Calculated properties

Q: What does hybrid DFT (HSE06) give for the barium cobalt plutonium oxide BaCoPuO5 (C2/c)?
A: The calculated lowest direct bandgap is 2.19 eV.

Task: estimate the hybrid DFT (HSE06) result for NaAt (Fm-3m).
Answer: calculated lowest direct bandgap 3.41 eV, calculated Eg (with SOC) 2.42 eV and calculated direct band gap with SOC 2.42 eV

Q: What does hybrid DFT (HSE06) give for the potassium barium mercury arsenide KBaHgAs (F-43m)?
A: The calculated lowest direct bandgap is 1.55 eV, the calculated Eg (with SOC) is 1.03 eV and the calculated direct band gap with SOC is 1.22 eV.

Task: estimate the hybrid DFT (HSE06) result for the iron indium telluride FeIn2Te4 (I-42m).
Answer: calculated lowest direct bandgap 1.48 eV and calculated Eg (with SOC) 1.48 eV

Q: What does hybrid DFT (HSE06) give for K2Pu(BO3)2 (R-3m)?
A: The calculated lowest direct bandgap is 2.77 eV.

Task: estimate the hybrid DFT (HSE06) result for the strontium hafnium fluoride SrHfF6 (Fm-3m).
Answer: calculated lowest direct bandgap 9.28 eV, calculated Eg (with SOC) 9.27 eV and calculated direct band gap with SOC 9.27 eV

Q: What does GW (G0W0 from r2SCAN) give for Y3O4Cl (Cmcm)?
A: The calculated lowest direct bandgap is 6.36 eV, the quasiparticle weight at the valence band maximum is 0.77, the QP weight at the CBM is 0.85, the calculated Eg (with SOC) is 6.36 eV and the calculated direct band gap with SOC is 6.36 eV.

Q: What does hybrid DFT (HSE06) give for C5H9Al3FN2O12P3 (P-1)?
A: The calculated lowest direct bandgap is 5.86 eV and the calculated Eg (with SOC) is 5.85 eV.

Task: estimate the DFT (r2SCAN) result for K2Sc2As2O (I4/mmm).
Answer: calculated lowest direct bandgap 0.27 eV

Q: What does hybrid DFT (HSE06) give for Sr3O(OH)4 (P-3m1)?
A: The calculated lowest direct bandgap is 5.01 eV and the calculated Eg (with SOC) is 4.99 eV.

Task: estimate the hybrid DFT (HSE06) result for C18H8S6 (P21/c).
Answer: calculated lowest direct bandgap 2.22 eV and calculated Eg (with SOC) 2.21 eV

Task: estimate the hybrid DFT (HSE06) result for CrGeIrO6 (P42nm).
Answer: calculated lowest direct bandgap 0.94 eV